Computed values

baddeleyite-type hafnium dioxide, Nb dopant on a Hf site next to a missing O atom (Nb_Hf–v_O), O site type: 4 × Hf at mean 2.20 Å, spin polarization 1 μB at q = -2 and 2 μB at q = -3, metastable minimum used for q = -3 / DD-r²SCAN / E(-2/-3) - E_VBM 6.24 eV / E_CBM - E(-2/-3) 0.34 eV
amorphous Si3N4 with 4.3×10¹⁴ cm⁻² NH2 and 4.3×10¹⁴ cm⁻² NH, reaction N-H* + HfCpCl3 → N-HfCl3* + CpH (HfCpCl3 = trichloro(cyclopentadienyl)hafnium), cell footprint 1.16 nm², gas pressure set to 10 Pa / transition-state theory on ωB97M-V//r²SCAN+rVV10 (remark: r2SCAN+rVV10 missed its lab check on sticking probabilities; its edge-sharing tetrahedra may be unusually reactive; one patch of a glass that a learned potential made; the slab has a lower form; with estimated vibrations) / base-10 logarithm of the unimolecular rate constant from the adsorbed state in s⁻¹ at 250 °C -6.8
isolated system of one neutral arsenic atom and one neutral barium atom, ΔE = E_pair − ΣE_atom, lowest electronic state identified / scalar-relativistic CCSD(T) (remark: not checked against measurements) / interaction energy ΔE_int at 0.7 Å 890.5 eV / interaction energy ΔE_int at 0.8 Å 539.4 eV / interaction energy ΔE_int at 0.9 Å 337.3 eV / interaction energy ΔE_int at 1 Å 220.3 eV / interaction energy ΔE_int at 1.1 Å 148.6 eV / interaction energy ΔE_int at 1.2 Å 101.7 eV
reaction Mo(acac)3* + H* → Mo(acac)2* + Hacac* on Mo(110), Hacac: acetylacetone (enol), acac: acetylacetonate / harmonic transition-state theory on optB88-vdW//rev-vdW-DF2 (remark: the same calculation in rev-vdW-DF2 missed its lab check on barriers; the saddle is only one stage's, and another may be higher; a much lower path may exist; DFT didn't follow the whole path) / log10 of the forward rate constant in s⁻¹ at 200 °C, per site at unit coverages -8.6 / log10 of the forward rate constant in s⁻¹ at 300 °C, per site at unit coverages -4.5 / log10 of the forward rate constant in s⁻¹ at 400 °C, per site at unit coverages -1.7 / common logarithm of the rate constant of the back reaction in s⁻¹ per site, at 300 °C and unit coverages -0.3
antipolar o-ZrO2 (100) film (Pbca, freestanding, 6 cation layers thick), hkl in the 10.1 × 5.3 × 5.1 Å cell setting, 4 H2O/27 Å² adsorbed on each face / one-shot HSE06 on r²SCAN+rVV10 orbitals and geometries (remark: the same calculation in r2SCAN+rVV10 missed its lab check) / surface energy γ (mean of both faces, relative to the crystal and free H2O at 0 K) -0.63 J/m² / [E(slab + n H2O) − E(bare slab) − n E(H2O)]/n -0.996 eV
solid Ti(C4H10Se)2Cl4 (C4H10Se has SMILES CC[Se]CC), molecular crystal in the P21/c structure, primitive cell of 4 formula units / rev-vdW-DF2 / mean r(Ti–Cl) 2.277 Å / mean r(Ti–Se) 2.781 Å / closest intermolecular Cl···H contact 2.76 Å / closest intermolecular Cl···C contact 3.53 Å / minimum intermolecular H–H distance 2.38 Å
Pb3Lu5 (P6_3/mcm), r2SCAN-optimized geometry / HSE / mean Fermi velocity vF 3.40 ×10⁵ m/s
nitrogen incorporated in place of oxygen in an amorphous oxide of In, Ga and Zn in the atomic ratio 3:2:1, O site, pre-defect bonds 1.88/1.89 Å to Ga and 2.25/2.29 Å to In, EF = EC, vs. ½N2 and ½O2 / HSE (remark: a learned potential made the glass; not checked against measurements, and a related check on crystals missed; one site in one model) / E_form, charge state +1 5.52 eV / E_form, charge state -1 3.88 eV
Cu (Fm-3m), solute In on the (111) surface, unreconstructed, with the B step (close-packed, with a triangular microfacet), on the vicinal (332) surface with terraces 11.7 Å wide, one In per 7.6 Å of step, with In in place of a top-layer Cu atom at the step's foot / GGA-PBEsol (remark: converged only to about 0.04 eV) / work function change relative to the clean surface 0.08 eV
Zr on W's site in free-standing monolayer 2H-WSe2 / rev-vdW-DF2 (remark: such values missed their lab check) / E(+1/0) - E_VBM -0.23 eV / E_CBM - E(+1/0) 1.83 eV / absolute (+1/0) transition level (vacuum level = 0) -5.54 eV / E(0/-1) - E_VBM 0.52 eV / E_CBM - E(0/-1) 1.08 eV / absolute (0/-1) transition level (vacuum level = 0) -4.80 eV
B-tantalum(V) oxide, Se dopant on an O site (Se_O), 8f site, 2-fold Ta coordination, ⟨d⟩ = 1.92 Å / DD-RSH-CAM / E(+4/0) - E_VBM 3.46 eV / E_CBM - E(+4/0) 2.19 eV
[Ce(NH3)(OH)(H2O)6]2+ in water, distorted square antiprismatic, doublet / B3LYP-D4/C-PCM with no outer waters / oxygen–hydrogen bond length for the most positive hydrogen 0.970 Å / ZPE correction 496.0 kJ mol⁻¹ / Ce coordination number 8
the gas-phase dissociative ionization e⁻ + MoMeCl5 → MoCl5⁺ + CH3 + 2 e⁻ / r²SCAN-D4//ωB97X-D3(BJ) (remark: not checked against measurements) / thermochemical threshold at 0 K 9.32 eV
zinc-blende GaAs (F-43m), interstitial Al, charge +3, no free-carrier scattering / r²SCAN + T-matrix and Boltzmann transport (remark: this method missed its lab check on dopants that give free carriers; the defect's scattering is probably a little low) / defect concentration at which κ_latt(300 K) is 10% below its defect-free value 1.3e+19 per cm³ / defect concentration at which κ_latt(300 K) is 50% below its defect-free value 2.1e+20 per cm³
Zr (P63/mmc), Al migration by the vacancy mechanism, on Zr's site, paired with a vacancy of Zr / PBEsol on r²SCAN geometries (remark: the same calculation in r2SCAN missed its lab check on differences between solutes) / Q with thermal equilibrium vacancies 3.26 eV / Ea for diffusion at constant cv 1.09 eV
N vacancy near the interface of Si3N4 on polar Al0.25Ga0.75N surfaces, Si3N4/Al0.25Ga0.75N interface #2 (N-polar, (000-1)), 1.8 Å on the amorphous Si3N4 side, bonded to 3 Si / HISS (remark: one site in one model; the same calculation in HSE06 missed its lab check) / effective correlation energy U for defect charge q = +2 0.89 eV
interstitial O in loosely packed, low-density amorphous InGaZnO4 (5.24 g/cm³), site with a peroxide configuration at q = 0, O–Zn = 2.11 Å and O–In = 2.21 Å on one O, O–Ga = 1.90 Å and O–In = 2.25 Å on the other / HSE (remark: a learned potential made the glass; not checked against measurements, and a related check on crystals missed; one site in one model) / E(0/-2) - E_VBM 1.39 eV
the gas-phase dissociative electron attachment e⁻ + SeH(NH2) → Se(NH2) + H⁻ / ωB97M-V//ωB97X-D3(BJ) (remark: not checked against measurements) / thermochemical threshold at 0 K 2.01 eV
bare anatase TiO2(101), ordered monolayer of the phosphonic acid C12H27O3P (R-PO(OH)2 → RPO3H* + H*, R = dodecyl, H* on a surface anion), 5.17 molecules per nm², 2 per cell / r²SCAN+rVV10 on rev-vdW-DF2 geometries (remark: not checked against measurements; protons moved, so the layer isn't quite the equation's product) / average reaction energy per adsorbate (uncoated surface and gas as reference, negative = favourable) -3.03 eV
organosilicate glass (SiCOH) with one methyl group to three Si (modelled as Si30C10O55H30), reaction Si-CH3 + H2 → Si-H + CH4 of one molecule with one Si-CH3 bond, at one 1.83 Å bond picked as typical, with the attacked Si bonded to 3 O and 1 C, and the leaving C to 3 H and 1 Si at angles of 110°, 111° and 112° to the bond / r²SCAN+rVV10 (remark: not checked against measurements; the glass is a bond-switching model) / pre-reactive complex energy relative to the separated reactants (free molecule and empty glass) -0.01 eV
heavily P-doped 4H-SiC (P6_3mc) with 6.25% substitution on the Si sublattice (3.0×10²¹ cm⁻³), r2SCAN cell dimensions of the dopant-free crystal, periodic neutral dopants, k site 4-fold coordinated by C, local point group 3m, spin-orbit effects excluded / r²SCAN (remark: not checked against measurements; another form is close in energy, and other methods may prefer it) / rms electron–defect scattering matrix element of the dopant multiplied by supercell volume Ω, for q = 1.18 Å⁻¹ at 0.00 eV from the conduction band edge 17 eV Å³
gas-phase dissociative ionization e⁻ + WCl5(NEtMe) → WCl5⁺ + NEtMe + 2 e⁻ / B2GP-PLYP-D3(BJ)//ωB97X-D3(BJ) (remark: not checked against measurements) / thermochemical threshold at 0 K 10.97 eV
polar orthorhombic (Pca21) ZrO2 with Gd on 6.25% of the cation sites and compensating vacancies on 1.56% of the O sites, (111)-oriented film at +2% epitaxial strain, biaxial, one Zr30Gd2O63 special quasirandom structure, uniform switching through the Pbcm phase, oxygen ions passing through the cation planes / r²SCAN+rVV10 (remark: not checked against measurements) / barrier height for polarization switching 156.5 meV per formula unit / end-point energy difference of the switching path (final minus initial) at fixed dopant arrangement 0.6 meV per formula unit / half of the polarisation reversal 2P_s along the c-axis 72.0 μC/cm2 / out-of-plane Ps 40.8 μC/cm2
α-cristobalite SiO2(101) slab with single (Q3) silanols at a coverage of 4.9 nm⁻², O atom (in C2H7O3Si; bonded to C and Si; one of 2 alike) of the adsorbed product of the step O-Si(nPr)(OMe)2* + H2O → O-Si(OH)(OMe)2* + C3H8 (earlier: Si(nPr)(OMe)3 binds at O-H and loses OMe as MeOH), adsorption density 0.61 nm⁻² / PBEsol ΔSCF on r²SCAN+rVV10 geometries (remark: its lab check passed, but had no case like this; the product may have lower forms) / binding energy Eb of the oxygen 1s level with respect to the vacuum level of the surface without adsorbates (calibrated to one measured line) 538.29 eV / O 1s chemical shift referenced to the substrate's own O 1s line 0.35 eV
InCp adsorbed on fluorinated bixbyite In2O3(111), with 10.1 F per nm², molecularly adsorbed at 0.56 per nm² / r²SCAN+rVV10 (remark: one of several forms of this termination; a bond of the surface opens) / shortest In–In adsorbate–surface bond 2.70 Å / shortest In_ads–F_surf bond distance 2.15 Å / largest In-C bond length change, adsorbed minus free molecule 0.426 Å / maximum change in C–C bond length upon adsorption 0.037 Å
one hydrogen atom introduced into the amorphous MoN structure, in one cell, at the highest saddle of the easiest endless path, with nearby atoms N 1.39, Mo 1.91, Mo 1.91 Å away, without zero-point energy / RPBE on rescaled r²SCAN geometries (remark: not checked against measurements; an unconverged hop may be higher; for H in metallic glasses such barriers are mostly above the measured ones; a learned potential made the glass) / Ea for permeation from H2(g) per atom 0.98 eV / activation energy for diffusion 1.18 eV
AlH3(N(CH3)3) adsorbed on Al/Ni-terminated NiAl(110) precovered with 4.3 CO per nm², surface cell area 0.94 nm² / rev-vdW-DF2 / Bader net charge Q_ads 0.42 e / change in work function due to adsorption -1.49 eV / wavenumber of the stiffest harmonic adsorbate mode 3056 cm-1
oxygen vacancy in amorphous In–Ga–Zn–O (In:Ga:Zn = 2:1:1) / HSE06 (relaxed in HSE06) (remark: a learned potential made the glass; not checked against measurements; the RPA puts such levels lower in energy) / standard deviation across samples of the thermodynamic (+2/0) transition level, each charge state at its most stable site 0.14 eV
gas-phase reaction AlH3(NCMe) → AlH3 + MeCN, NCMe: acetonitrile / a collision-limit estimate on PBE0-D3(BJ) (remark: not checked against measurements) / log₁₀ of the upper-bound high-pressure-limit rate coefficient in s⁻¹ at 200 °C 6.5 / log₁₀ of the upper-bound high-pressure-limit rate coefficient in s⁻¹ at 300 °C 8.3 / log₁₀ of the upper-bound high-pressure-limit rate coefficient in s⁻¹ at 400 °C 9.5
amorphous 1:1:4 indium-gallium-zinc oxide, O atom (bonded to 1 In and 3 Zn; 3.99 Å from the defect) at interstitial H (charge -1; as H on metal; nearest metals Zn at 1.7 Å, In at 1.9 Å, Zn at 2.5 Å, In at 2.9 Å and Zn at 3.2 Å) / HSE06 on r²SCAN geometries (remark: such values missed their lab check; a learned potential made the glass; usually not the lowest form at this charge) / nuclear quadrupole coupling constant C_Q of ¹⁷O -1.03 MHz
gas-phase reaction Hf(CH3O)3Cp + cyclo[CH2SiH2CH2SiH2] → Hf(CH2SiH2CH2SiH2(cyclo[CHCHCHCHCH]))(CH3O)3, second reactant: a molecular model of a carbosilane ring of two Si; surface modeled: a low-k organosilicate / ωB97X-D3(BJ) / length of the reacting Hf–C bond in the first reactant 2.51 Å / Mayer's bond order for the reacting hafnium-carbon bond in the first-listed reactant 1.56 / Hirshfeld stockholder charge of the first reactant's hafnium atom 0.73 e / reacting Si-C bond distance in reactant 2 1.89 Å / Mayer bond index for the Si-C bond that reacts in the second reactant 1.03 / partial atomic charge (Hirshfeld) on the reacting silicon of the second reactant 0.34 e
the gas-phase dissociative electron attachment e⁻ + InBr3(SMe2) → InBr3⁻ + Me2S / r²SCAN-D4//ωB97X-D3(BJ) (remark: not checked against measurements) / thermochemical threshold at 0 K -1.43 eV